{"compound": "ordered W₀.₇₅Mo₀.₂₅Se₂", "space_group": "Pmm2", "system": "under biaxial strain of +4.5% in the (010) plane, other dimensions fixed", "method": "HSE06@PBE", "calculated energy gap [eV]": 0.99}
{"compound": "TiMo3C4", "space_group": "C2/m", "system": "+1% biaxial strain in the (001) plane", "method": "PBEsol", "calculated energy gap [eV]": 0.00}
{"compound": "α-OPb", "method": "rev-vdW-DF2", "calculated energy gap [eV]": 1.31, "measured": "band gap 1.9 eV (litharge (α, tetragonal))"}
{"compound": "ordered Hf₀.₂₅Ti₀.₇₅O₂", "space_group": "Immm", "system": "+1.5% uniaxial deformation along [010], cell otherwise fixed", "method": "GFN1-xTB (tight binding)", "calculated energy gap [eV]": 1.48}
{"compound": "WMo3Te8", "space_group": "Pmm2", "system": "-1% uniaxial strain along [100]", "method": "rev-vdW-DF2", "calculated energy gap [eV]": 0.73}
{"compound": "TiNiAl2", "space_group": "I4/mmm", "system": "+4.5% uniaxial strain along [001], other dimensions held", "method": "PBEsol", "calculated energy gap [eV]": 0.00}
{"compound": "theta-Al₂O₃", "space_group": "C2/m", "system": "biaxial ε_∥ = -1.5%, (001) plane", "method": "PBE", "calculated energy gap [eV]": 4.83, "measured": "unstrained Al2O3 (θ, C2/m): band gap 7.4 eV"}
{"compound": "CaHCl", "space_group": "P4/nmm", "method": "HSE06@PBE", "calculated energy gap [eV]": 5.19}